First-principles data

Compound & System & Functional & Expectation value of the total spin-squared operator S² at r = 0.4 Å & Expectation value of the total spin-squared operator S² at r = 0.45 Å & Expectation value of the total spin-squared operator S² at r = 0.5 Å & Expectation value of the total spin-squared operator S² at r = 0.6 Å & Expectation value of the total spin-squared operator S² at r = 0.7 Å & Expectation value of the total spin-squared operator S² at r = 0.8 Å \\
\hline
an isolated pair of neutral Lu atoms & lowest electronic state found, spin-unrestricted & scalar-relativistic r2SCAN & 2.02 & 2.01 & 2.02 & 0.00 & 2.01 & 2.01 \\